When the Ta-W-Mo compound TaW6Mo (P4/mmm) is calculated with EAM (force field), the Hill shear modulus is 139.5 GPa, the E_VRH is 360.1 GPa, the elastic tensor component C11 is 475.6 GPa, the elastic tensor component C12 is 188.9 GPa, the elastic tensor component C13 is 196.9 GPa and the elastic tensor component C33 is 462.1 GPa.

We ran PET-OMAD-S (machine-learned potential) on HfZrSi2As2 (P4mm) and found that its Hill shear modulus is 75.30 GPa, its E_VRH is 187.9 GPa, its elastic tensor component C11 is 216.8 GPa, its elastic tensor component C12 is 79.61 GPa, its elastic tensor component C13 is 72.22 GPa and its elastic tensor component C33 is 234.6 GPa.

We ran PET-OMat-S (machine-learned potential) on the lithium iron fluoride LiFeF6 (R-3) and found that its Hill shear modulus is 3.41 GPa, its E_VRH is 8.96 GPa, its elastic tensor component C11 is 7.57 GPa, its elastic tensor component C12 is 4.07 GPa, its elastic tensor component C13 is 2.21 GPa and its elastic tensor component C33 is 60.57 GPa.

When Cs2SnCl2At2 (I4/mmm) is calculated with PET-MAD-S 1.6 (machine-learned potential), the Hill shear modulus is 8.40 GPa, the E_VRH is 21.05 GPa, the elastic tensor component C11 is 29.73 GPa, the elastic tensor component C12 is 11.12 GPa, the elastic tensor component C13 is 4.17 GPa and the elastic tensor component C33 is 29.91 GPa.

We ran PET-OMat-S (machine-learned potential) on the titanium ruthenium palladium silicide TiRuPd2Si5 (P3m1) and found that its Hill shear modulus is 31.73 GPa, its E_VRH is 88.80 GPa, its elastic tensor component C11 is 190.6 GPa, its elastic tensor component C12 is 118.0 GPa, its elastic tensor component C13 is 130.1 GPa and its elastic tensor component C33 is 183.5 GPa.

We ran MACE-MPA-0 (machine-learned potential) on HfTi2PdNi3P4 (Pm) (on the lattice of HfTi2PdNi3As4) and found that its Hill shear modulus is 53.33 GPa, its E_VRH is 133.1 GPa, its VRH Poisson's ratio is 0.248, its polycrystalline longitudinal sound velocity is 4.953 km s⁻¹, its shear sound speed (polycrystalline) is 2.869 km s⁻¹ and its Debye temperature derived from elastic moduli is 377.3 K.

When the Ba-Ca-Cu-In compound BaCa2Cu2In2 (R-3m) is calculated with MACE-MPA-0 (machine-learned potential) (remark: doubtful: it relaxed to a cell whose proportions differ from the given one's by over 8%), the Hill shear modulus is 16.78 GPa, the E_VRH is 42.80 GPa, the elastic tensor component C11 is 57.84 GPa, the elastic tensor component C12 is 24.39 GPa, the elastic tensor component C13 is 20.15 GPa and the elastic tensor component C33 is 44.14 GPa.

When MgCd2SSe2 (P3m1) is calculated with PET-OMat-S (machine-learned potential), the Hill shear modulus is 32.51 GPa, the E_VRH is 83.31 GPa, the elastic tensor component C11 is 108.5 GPa, the elastic tensor component C12 is 41.69 GPa, the elastic tensor component C13 is 40.86 GPa and the elastic tensor component C33 is 107.1 GPa.

When Ni6FeIr (P-3m1) is calculated with MACE-MPA-0 (machine-learned potential), the Hill shear modulus is 99.84 GPa, the E_VRH is 261.8 GPa, the elastic tensor component C11 is 385.5 GPa, the elastic tensor component C12 is 178.3 GPa, the elastic tensor component C13 is 136.8 GPa and the elastic tensor component C33 is 406.3 GPa.

When the lutetium indium selenide LuInSe2 (R-3m) is calculated with SevenNet-0 (machine-learned potential), the Hill shear modulus is 22.12 GPa, the E_VRH is 56.63 GPa, the elastic tensor component C11 is 74.78 GPa, the elastic tensor component C12 is 22.37 GPa, the elastic tensor component C13 is 28.45 GPa and the elastic tensor component C33 is 78.96 GPa.

We ran hybrid DFT (HSE06) on Cu7Ag (Fm-3m) (on the lattice of Pd7Ag) (remark: doubtful) and found that its Hill shear modulus is 25.62 GPa, its E_VRH is 63.17 GPa, its elastic tensor component C44 is 37.02 GPa, its VRH Poisson's ratio is 0.233, its polycrystalline longitudinal sound velocity is 3.125 km s⁻¹ and its shear sound speed (polycrystalline) is 1.844 km s⁻¹.

We ran DFT (r2SCAN) on the lithium bismuth oxide Li3BiO4 (I-43m) and found that its Hill shear modulus is 49.54 GPa, its E_VRH is 125.6 GPa, its elastic tensor component C11 is 129.6 GPa, its elastic tensor component C12 is 70.29 GPa and its elastic tensor component C44 is 69.86 GPa.